CaSe (space group P6_3/mmc, hexagonal) | r²SCAN | B0 52 GPa [measured: CaSe (Fm-3m): bulk modulus 51 GPa]
wurtzite InAs | r²SCAN | B0 57 GPa [measured: InAs (F-43m): bulk modulus 61 GPa]
Ba7Ta6O21 (space group C2/m, monoclinic) | r²SCAN | B0 121 GPa
KBa7Bi4Sc4O24 (space group P-43m, cubic) | r²SCAN | B0 135 GPa
Pt3InSn5 (space group Imm2, orthorhombic) | r²SCAN | B0 106 GPa
TlInCl2 (space group P2_13, cubic) | r2SCAN+rVV10 | B0 21 GPa
RbTaNb2O8 (space group C2/c, monoclinic) | r2SCAN+rVV10 | B0 79 GPa
Mo3Au2N2 (space group P6_3/mmc, hexagonal) | r²SCAN | B0 248 GPa
Nb3Be2 (space group P4/mbm) | r²SCAN | B0 170 GPa
pyrochlore Hg2Nb2O7 | r2SCAN+rVV10 | B0 172 GPa
CsCo4Ge3 (space group P4/mmm, tetragonal) | r2SCAN+rVV10 | B0 56 GPa
VTcSi4 (space group P2_1/m, monoclinic) | r²SCAN | B0 195 GPa
ordered Ni4Ga0.5Al0.5 (space group P6_3/mmc, hexagonal) | r²SCAN | B0 205 GPa
Heusler MgPd2Sb | r2SCAN+rVV10 | B0 124 GPa
LiBaMgGaSiN4 (space group P4_2, tetragonal) | r2SCAN+rVV10 | B0 122 GPa
Hf3Si2S (space group Pmmn) | r²SCAN | B0 151 GPa